DFT results

cubic LaYRuPd in F4̄3m, #216, cobalt atom occupying a ruthenium lattice site (CoRu), 1 in 8 | r2SCAN meta-GGA | energy of substitution: 0.80 eV
HfTaW2Si2 in Fmm2 | DFT-LDA | average DOS within approximately ±0.4 eV of the Fermi level: 0.676 states/eV per atom